the gas-phase dissociative ionization e⁻ + Co(SiH3)(CO) → Co(CO)⁺ + SiH3 + 2 e⁻
functional: B2GP-PLYP-D3(BJ)//ωB97X-D3(BJ)
remark: not checked against measurements
reaction threshold energy from thermochemistry at 0 K: 9.56 eV

H2 adsorbed on Rh(111) with an O precoverage of 7.9 nm⁻², 1.01 nm² cell
functional: rev-vdW-DF2
remark: this method missed its lab check on clean surfaces; it may split as it lands; it binds differently on the clean surface
adsorption energy penalty vs. the clean surface (positive = weaker binding): 0.39 eV

free pair of neutral hydrogen and bromine atoms, lowest electronic state found, the interaction energy over the bare nuclei's repulsion
functional: scalar-relativistic r2SCAN
remark: not checked against measurements
screening function at r = 0.25 Å: 0.222
screening function at r = 0.3 Å: 0.176
screening function at r = 0.35 Å: 0.143
screening function at r = 0.4 Å: 0.118
screening function at r = 0.45 Å: 0.0991
screening function at r = 0.5 Å: 0.0830

zinc-blende gallium(III) arsenide in F-43m, hydrogen in an interstitial position, charge -1
functional: r2SCAN meta-GGA
Bader charge of one Ga atom 1.7 Å from the defect center: 0.76 e
average Bader charge of 3 Ga atoms 2.5 Å from the defect center: 0.70 e
average Bader charge of 6 As atoms 2.9 Å from the defect center: -0.66 e
Bader charge of one As atom 4.6 Å from the defect center: -0.62 e
average Bader charge of 4 Ga atoms 4.7 Å from the defect center: 0.67 e